{"compound": "ordered AlSe₀.₅S₀.₅", "space_group": "P-6m2", "method": "r²SCAN+rVV10", "conduction-band effective mass [m0]": 0.50}
{"compound": "Li2CdSiSe4", "space_group": "I-4", "method": "GLLB-SC", "conduction-band effective mass [m0]": 0.30}
{"compound": "Be₂Cd₃S₅", "space_group": "R3m", "method": "PBE+U", "conduction-band effective mass [m0]": 0.20}
{"compound": "Ag3Cu5O4", "space_group": "Cm", "system": "+3% biaxial strain in the (001) plane, other dimensions held", "method": "vdW-DF-cx", "remark": "doubtful: the gap is so narrow that the bands may be inverted", "conduction-band effective mass [m0]": 0.89}
{"compound": "ScNbO4", "space_group": "P-4m2", "system": "on the lattice of YNbO4", "method": "LDA", "remark": "doubtful", "conduction-band effective mass [m0]": 0.59}
{"compound": "Ba2SrHf3O9", "space_group": "P4/mmm", "method": "PBE", "conduction-band effective mass [m0]": 0.47}
{"compound": "PtHfS₂Se₂", "system": "isolated sheet, biaxial strain ε_∥ = +3.2%", "method": "SCAN", "conduction-band effective mass [m0]": 0.38}
{"compound": "ordered LuGa₀.₅Al₀.₅O₃", "space_group": "R3", "method": "PBE", "conduction-band effective mass [m0]": 0.35}
{"compound": "BiLiI₄", "space_group": "Imma", "system": "(001) in-plane biaxial strain of +1%", "method": "PBE+D3(BJ)", "conduction-band effective mass [m0]": 0.39}
{"compound": "α-Ge₃N₄", "method": "PBE+D3(BJ)", "conduction-band effective mass [m0]": 0.26}
{"compound": "NaCuH2S2", "space_group": "Pccm", "method": "PBE", "conduction-band effective mass [m0]": 0.34}
{"compound": "antifluorite Li₂Te", "system": "under an applied pressure of 0.5 GPa", "method": "r²SCAN+D3(BJ)", "conduction-band effective mass [m0]": 0.34}
{"compound": "LiAg₂Cl₂Br", "space_group": "P3m1", "system": "(0001) in-plane biaxial strain of +3%", "method": "GLLB-SC", "conduction-band effective mass [m0]": 0.33}
{"compound": "ordered W₀.₇₅Mo₀.₂₅SSe", "space_group": "P3m1", "system": "(0001)-plane biaxial strain: -3%, cell clamped out of plane", "method": "GLLB-SC", "conduction-band effective mass [m0]": 0.44}
{"compound": "SnGe3O8", "space_group": "Pmmm", "system": "+1.5% biaxial strain in the (001) plane", "method": "PBE", "conduction-band effective mass [m0]": 0.15}
{"compound": "TiSi2O6", "space_group": "C2", "system": "on the lattice of Si2GeO6", "method": "PBE", "remark": "doubtful", "conduction-band effective mass [m0]": 4.55}
{"compound": "BiSbSe₃", "system": "isolated sheet", "method": "PBE", "conduction-band effective mass [m0]": 0.12}
{"compound": "SrNa₄Se₂F₂", "space_group": "P4/mmm", "method": "r²SCAN+D3(BJ)", "conduction-band effective mass [m0]": 0.47}
{"compound": "Ti₄LaCa₂LiO₁₂", "space_group": "I4/mmm", "system": "under an applied pressure of 16 GPa", "method": "LDA", "conduction-band effective mass [m0]": 0.51}
{"compound": "Si₂CO₆", "space_group": "C2", "system": "uniaxial strain ∥ [010]: +2%", "method": "PBE+D3", "conduction-band effective mass [m0]": 0.54}
{"compound": "berlinite-type GaPO₄", "system": "uniaxial strain ∥ [11-20]: -1.5%", "method": "PBE", "conduction-band effective mass [m0]": 0.52}
{"compound": "MoS₂", "system": "isolated sheet", "method": "LDA", "conduction-band effective mass [m0]": 0.45}
{"compound": "Y2SiGeO7", "space_group": "Cm", "method": "mBJ", "conduction-band effective mass [m0]": 0.66}
{"compound": "ordered In₀.₅Ga₀.₅Se", "space_group": "R3m", "method": "LDA", "remark": "doubtful: the gap is so narrow that the bands may be inverted", "conduction-band effective mass [m0]": 0.06}